Calculations on I substituting for Te (site 3 of 4) in Mo3VS4Te4 in Pm (1 in 8) with HSE06+D3(BJ) yield a substitution energy E_sub of 0.52 eV. Calculations on a (110)-oriented surface of Cu₃SrGe₂ in C2/m, monoclinic (3.9 Å thick) with PBEsol yield a computed energy gap of 0.00 eV. Calculations on a neutral Ti monovacancy in Pt₃TiS₈ in P3̄m1, trigonal (48-atom host supercell) with r²SCAN+D3(BJ)-ATM yield a computed largest gap near E_F of 0.680 eV and a computed occupied-unoccupied gap of 0.000 eV. With r²SCAN, we obtain for a (100)-oriented surface of W₂Nb₅Ta in I4/mmm, tetragonal (6.9 Å thick) a work function φ of 4.68 eV. With r²SCAN+D3(BJ), we obtain for a sheet of BaSbSe₂F in P2₁/c, monoclinic (1L) a cleaving energy of 0.33 J/m². With DD-r²SCANH, we obtain for Bi₂ScS₄Br in C2/m, monoclinic a computed largest gap near E_F of 2.957 eV and a computed occupied-unoccupied gap of 2.957 eV. Calculations on Ga₃InZn₂Pd₈Sc₂ in Immm, orthorhombic with r²SCAN yield an E_form of -0.70 eV/atom. With MACE-MPA-0 (machine-learned potential), we obtain for Ga₂Cu₃Sc in P6₃/mmc, hexagonal an elastic tensor component C44 of 23.86 GPa, a ν (Hill average) of 0.343, a polycrystalline longitudinal elastic wave velocity v_l of 4.602 km/s, a v_t (polycrystal) of 2.253 km/s and a θ_D from elastic constants of 306.7 K. With PET-OMAD-S (machine-learned potential), we obtain for In substituting for B (3-fold site) in LaB3O6 in C2/c (1 in 12) a substitution energy E_sub of 3.56 eV. With PBEsol, we obtain for Cd₂HgSSe₂ in P1, triclinic (remark: doubtful: it relaxed to a cell whose proportions differ from the given one's by over 8%) a compression modulus of 55 GPa. With r²SCAN, we obtain for Pd substituting for Pt in PtNi3GeSi3 in R3 (1 in 4) an average DOS within approximately ±0.4 eV of the Fermi level of 0.370 states/eV per atom. Calculations on a Mo dopant on a Zr site in Sn₂ZrSc₃N₂ in P3m1, trigonal (site fraction 1/4) with LDA yield an average DOS within approximately ±0.4 eV of the Fermi level of 0.405 states/eV per atom.